Simulation summary

At the PBEsol + Boltzmann transport with electron-phonon scattering level, LaSn (space group Cmcm) (axes c < a < b) (remark: the same calculation in r2SCAN missed its lab check on Hall coefficients for a constant mean free path; so anisotropic that a polycrystal's value can lie far from the mean) shows an ordinary weak-field Hall coefficient at 295 K (negative if electron-like) (field along a) of 1.98 ×10⁻¹⁰ m³/C, an ordinary weak-field Hall coefficient at 295 K (negative if electron-like) (field along b) of 9.58 ×10⁻¹⁰ m³/C, an ordinary weak-field Hall coefficient at 295 K (negative if electron-like) (field along c) of 6.38 ×10⁻¹⁰ m³/C, an ordinary weak-field Hall coefficient at 295 K (negative if electron-like) (averaged over directions) of 5.98 ×10⁻¹⁰ m³/C and a phonon-limited Hall mobility at 295 K (from the means over directions) of 12 cm²/(V s).